WO₃ [P4/nmm, #129], biaxially strained by -0.5% in the (100) plane; PBE+SOC (remark: doubtful); hole conductivity effective mass (directional harmonic mean): 1.675 m_0